Crystal; Symmetry; Case; Theory; Remark; Result
gaseous InCl(OPh); -; name: chloro(phenoxo)indium; ωB97M-V//ωB97X-D3(BJ); not checked against measurements; AIE (cation rearranges) 7.43 eV
NiSi; Pnma; MnP-type structure, axes b < a < c, in tension along [011], other stresses relaxed; r²SCAN; the structure may change to another form before the highest stress; "lateral strain normal to both the tensile axis and [100] at 15% elongation -3.5 %; lateral strain normal to both the tensile axis and [100] at 17.5% elongation -3.6 %; lateral strain normal to both the tensile axis and [100] at 18.8% elongation -3.8 %; lateral strain normal to both the tensile axis and [100] at 19.4% elongation -3.9 %"
the gas-phase dissociative ionization e⁻ + GeCl2(CO) → GeCl(CO)⁺ + Cl + 2 e⁻; -; -; PBE0-D3(BJ)//ωB97X-D3(BJ); not checked against measurements; thermodynamic threshold energy at 0 K 11.05 eV
HexSH adsorbed on amorphous SiO2 with 4.1 Si-CH3 per nm²; -; intact molecule, surface coverage 0.69 nm^-2; RPBE-D3//r2SCAN+rVV10; "not checked against measurements; one small patch, and a learned potential made the glass"; ΔE_ads (negative means binding) -0.65 eV
4H-silicon carbide; -; substitutional Cl on the C site (ClC), 4H polytype, C(h) site, q = +3, no phonon-carrier scattering, defect concentration 1×10²⁰ cm⁻³; HSE06 (partly with r2SCAN force constants) + T-matrix and Boltzmann transport; "the same calculation in r2SCAN missed its lab check on dopants that give free carriers; the defect's scattering is probably a little low; from a small supercell, whose images affect the defect strongly"; "mean phonon-defect scattering rate τ⁻¹ at a frequency of 2 THz 0.19 ns⁻¹; mean phonon-defect scattering rate τ⁻¹ at a frequency of 3 THz 1.1 ns⁻¹; mean phonon-defect scattering rate τ⁻¹ at a frequency of 4 THz 4.5 ns⁻¹; mean phonon-defect scattering rate τ⁻¹ at a frequency of 6 THz 94 ns⁻¹; mean phonon-defect scattering rate τ⁻¹ at a frequency of 8 THz 160 ns⁻¹; mean phonon-defect scattering rate τ⁻¹ at a frequency of 12 THz 96 ns⁻¹"
perovskite SrHfO3; -; (001) film at 0% biaxial strain, space group Pnma, pseudocubic axes a ≤ b; PBEsol on r2SCAN+rVV10 geometries; not checked against measurements; "mean Born dynamical charge of oxygen in the a direction -2.75 e; site-averaged b-axis Born effective charge of oxygen -2.73 e; avg. O Born effective charge (BEC, cc component) -2.75 e"
the reaction CuI* + H* → Cu* + HI* on Cu(111); -; -; optB88-vdW//rev-vdW-DF2; this method puts whole depositions too far uphill; reaction energy at infinite separation of the adsorbed species 1.58 eV
monoclinic zirconium dioxide; -; Sn_{i} diffusion, path: the lowest for long-range travel along one line, charge 0; r²SCAN; not checked against measurements; migration energy barrier 2.16 eV